DFT results

Task: estimate the r2SCAN result for neutral V_Sn in Ca₃SnH₂ (Cmcm) (24-atom supercell, referenced to the pure elements) (remark: doubtful: it includes the strain energy of another functional's geometry).
Answer: defect formation energy 3.85 eV

Q: What does SevenNet-0 (machine-learned potential) give for neutral Fᵢ in alpha-Sn (Fd-3m) (32-atom supercell, referenced to the pure elements)?
A: The defect formation energy is -2.39 eV.

Q: What does r2SCAN give for neutral V_Li (site 2 of 2) in Li₂CuMoWO₈ (P1) (26-atom supercell, referenced to the pure elements)?
A: The defect formation energy is 4.92 eV.

Q: What does LDA give for neutral V_N in δ-TiN (in the titanium-rich limit, using a cell of 32 atoms) (remark: doubtful: it includes the strain energy of another functional's geometry)?
A: The defect formation energy is -0.99 eV.

Q: What does SevenNet-l3i5 (machine-learned potential) give for neutral Hᵢ in GaP (R-3m) (in the gallium-rich limit, using a cell of 28 atoms)?
A: The defect formation energy is 0.34 eV.

Q: What does r2SCAN give for a neutral Ru vacancy in Ba3CaRu2O9 (P-3m1) (30-atom cell, from the pure elements) (remark: doubtful: it includes the strain energy of another functional's geometry)?
A: The defect formation energy is 8.54 eV.

Task: estimate the SevenNet-l3i5 (machine-learned potential) result for neutral V_Si (site 5 of 6) in ordered Sn₀.₀₆₂₅Ge₀.₅₆₂₅Si₀.₃₇₅ (P3m1) (48-atom supercell, referenced to the pure elements).
Answer: defect formation energy 2.32 eV

Task: estimate the r2SCAN result for neutral V_O (site 1 of 2) in Rh2O3(II)-type In₂O₃ (in the oxygen-rich limit, using a cell of 40 atoms).
Answer: defect formation energy 4.25 eV

Task: estimate the MACE-MPA-0 (machine-learned potential) result for a neutral Sn vacancy in Li2SnN2 (P-3m1) (45-atom cell, from the pure elements).
Answer: defect formation energy 3.30 eV

Q: What does LDA give for a neutral N interstitial in RhIrO4 (Cmmm) (24-atom cell, from the pure elements)?
A: The defect formation energy is 2.93 eV.

Task: estimate the PBEsol result for a neutral N-on-C antisite in Zr3CN2 (P-3m1) (24-atom cell, from the pure elements).
Answer: defect formation energy -2.01 eV

Q: What does r2SCAN give for neutral V_Hf in HfAl₃ (C2/m) (in the hafnium-rich limit, using a cell of 32 atoms)?
A: The defect formation energy is 2.35 eV.